Calculated properties

a-HfO₂ (6.7 OH/nm²), surface Hf atom (bonded to 6 O, and to N of the adsorbate; 3.0 Å below the adsorbate-free surface's top heavy atom) beside the adsorbed product of the step O-H* + Hf(NMe2)4 → O-Hf(NMe2)3* + HNMe2, areal coverage of 0.84 per square nanometer | r2SCAN+rVV10 (remark: one small patch, and a learned potential made the glass; the product may have lower forms) | minimum Hf–O bond length 2.06 angstrom | length of the longest hafnium–oxygen bond 2.30 angstrom | surface–adsorbate Hf–N bond length 2.29 angstrom